Calculated properties

VNbTa (space group Imma, No. 74) was studied in TPSS (remark: doubtful: it includes the strain energy of another functional's geometry), where its mixing enthalpy with respect to Fd-3m TaV2 and Fd-3m TaNb2 equals 29.47 meV/atom.